Simulation summary

Crystal	Symmetry	Method	Result
intermetallic TaPdZn2	P4/mmm	r2SCAN	Ta 5d partial density of states at the Fermi level per eV per Ta atom 0.83; Pd 4d partial density of states at the Fermi level per eV per Pd atom 0.17; Zn 3d partial density of states at the Fermi level per eV per Zn atom 0.016
C7H7CeN2O8	P-1	r2SCAN+rVV10	⟨q_Bader⟩(Ce) 2.31 e; ⟨q_Bader⟩(C) 1.07 e; ⟨q_Bader⟩(O) -1.26 e; ⟨q_Bader⟩(N) -1.29 e; ⟨q_Bader⟩(H) 0.41 e
Sc2WO6 (scandium tungsten oxide)	P321	r2SCAN	conduction-band effective mass parallel to the ab plane 2.7 m_e; electron effective mass along c 1.7 m_e
BaMgPt2In	I-4m2	r2SCAN	450 nm reflectance 44 %; 550 nm reflectance 44 %; 633 nm reflectance 56 %; 650 nm reflectance 55 %
Na2YReN4 (sodium yttrium rhenium nitride)	I212121	HSE06	calculated minimum direct energy gap 2.56 eV; calculated Eg (with SOC) 2.54 eV; calculated smallest direct gap including spin–orbit coupling (SOC) 2.56 eV
O9Sc2Te3	P63/m	r2SCAN	2p-projected electron count per O site in the occupied bands 5.0; occupied O 2p band center relative to the valence band maximum -1.90 eV
La2GeSi	Cmc21	r2SCAN	⟨q_Bader⟩(La) 1.25 e; ⟨q_Bader⟩(Ge) -1.28 e; ⟨q_Bader⟩(Si) -1.22 e
CsCe2AgSe4 (cesium cerium silver selenide)	Cmcm	r2SCAN+rVV10	occupied Ce 4f band center relative to the valence band maximum -0.21 eV; 4p-projected electron count per Se site in the occupied bands 4.7; occupied Se 4p band center relative to the valence band maximum -2.69 eV